Simulation summary

Task: estimate the PBE result for PdO2 (Pbcn).
Answer: shear modulus 83 GPa and Young's modulus 217 GPa

Q: What does r2SCAN+rVV10 give for Li2CO3 (Cm)?
A: The shear modulus is 26 GPa and the Young's modulus is 67.7 GPa.